Simulation summary

When V_O defect in the interface region of a-SiO2 on a-InGaZnO4 (z = 0.1 Å into amorphous SiO2, with z = 0 at interface 2) is calculated with r2SCAN meta-GGA (remark: one site in one model; a nearby site is lower; a lower state of another sort isn't counted; the same calculation in HSE06 missed its lab check), the (+2/0) charge transition level above the VBM of amorphous InGaZnO4 is 1.00 eV.

When near-interface N_O plus H in an a-Al2O3/a-InGaZnO4 stack (z = 0.2 Å into amorphous InGaZnO4, with z = 0 at interface 1) is calculated with r2SCAN meta-GGA (remark: one site in one model; the glass itself may hold the carrier; the passivant doesn't stay bonded at the defect; includes a wider rearrangement of the stack; an unsure charge correction; its depth differs with its charge; the same calculation in HSE06 missed its lab check), the (+6/+5) charge transition level above the VBM of amorphous InGaZnO4 is 0.97 eV.